Simulation summary

compound & symmetry & theory & remark & result \\
\hline
Zr3Ir2CuZnAl2 & Amm2 & DFT-r2SCAN & - & zirconium 4d occupation number per atom 3.1; occupied Zr 4d band center relative to the Fermi level -2.68 eV; iridium 5d occupation number per atom 8.0; occupied Ir 5d band center relative to the Fermi level -3.23 eV; copper 3d occupation number per atom 9.7; occupied Cu 3d band center relative to the Fermi level -3.81 eV \\
HfOs & Pm-3m & DFT-r2SCAN & - & average Bader charge of Hf 1.71 e; average Bader charge of Os -1.71 e \\
Al4O11Pu4 & Pm & r²SCAN+U & - & ΔE_hull 46 meV per atom; density 9.93 g/cc \\
AgAuBaZn & R3m & DFT-r2SCAN & - & ε2^inter(0.5 eV) 55; ε2^inter(0.75 eV) 47; ε2^inter(1 eV) 29; ε2^inter(1.25 eV) 17; ε2^inter(1.5 eV) 17; ε2^inter(2 eV) 9.0 \\
Na3DyBr6 & R3 & r²SCAN+rVV10 & 4f levels left out & ΔE_hull 6 meV per atom; density 3.95 g/cc \\
AsPdYb & P-62m & DFT-r2SCAN & - & occupied As 4s band center relative to the Fermi level -11.37 eV; arsenic 4p occupation number per atom 3.6; occupied As 4p band center relative to the Fermi level -3.37 eV \\
F8Sr2Y & P-1 & DFT-r2SCAN & - & K/μ 2.02; longitudinal speed of sound 4.61 km/s; transverse elastic wave velocity vt 2.52 km/s; vm 2.81 km/s; Debye temperature θD 349 K; minimum phonon thermal conductivity 0.94 W/m-K \\
K8SnP4 & Fd-3m & r²SCAN+rVV10 & - & ΔE_hull 0.0 meV per atom; E_coh 2.41 eV/atom; density 2.17 g/cc; DFT+SOC formation energy -0.483 eV/atom \\
In3NO3 & Ima2 & DFT-r2SCAN & - & σ_abs/V for a small spherical nanoparticle in water at λ = 400–700 nm 4.0 μm²/μm³; σ_abs/V for a small spherical nanoparticle in water at λ = 700–1350 nm 1.4 μm²/μm³ \\
Bi4Rh2Sr3 & C2/m & r²SCAN+rVV10 & - & distance between the nearest rhodium and bismuth atoms 2.69 Å; distance between the nearest strontium and rhodium atoms 3.16 Å; distance between the nearest strontium and bismuth atoms 3.39 Å \\
Al2Au4Mg & P63/mmc & DFT-r2SCAN & - & reflectivity (450 nm) 77 %; reflectivity (550 nm) 78 %; reflectivity (633 nm) 76 %; reflectivity (650 nm) 76 % \\
La5Au4Ga & P4/mmm & DFT-r2SCAN & - & La 5d projected DOS at the Fermi level (states/eV per La atom) 0.89; La 4f projected DOS at the Fermi level (states/eV per La atom) 0.11; Au 5d projected DOS at the Fermi level (states/eV per Au atom) 0.081; Ga 4s projected DOS at the Fermi level (states/eV per Ga atom) 0.034; Ga 4p projected DOS at the Fermi level (states/eV per Ga atom) 0.32 \\
CaFeP2O7 & P21/c & r²SCAN+U & - & ΔE_hull 0.0 meV per atom; density 3.35 g/cc \\
Ti2NiIr2AuAl2 & P-4m2 & DFT-r2SCAN & - & shear elastic modulus 73.0 GPa; E 195 GPa; ν 0.34; density 11.4 g/cc; bulk modulus B 198 GPa; universal anisotropy 0.82 \\
AuOSc3 & I4/mcm & DFT-r2SCAN & - & CIE L* 72; CIE a* 4; b* (CIELAB color) 2; chroma in the CIE L*a*b* colour space 4 \\
Ni5Pt2 & C2/m & DFT-r2SCAN & - & K0 224 GPa \\